First-principles data

PBEsol on r²SCAN geometries predicts that the model's only Mo atom bonded to 13 Mo in the electrode in a stack of monoclinic HfO2(010) between Mo(110) electrodes (remark: atoms' shifts narrowly missed their lab check; one small model of the interface) has a Mo 3d binding-energy shift in the initial-state approximation with respect to the mean peak position in the electrode interior of -0.07 eV.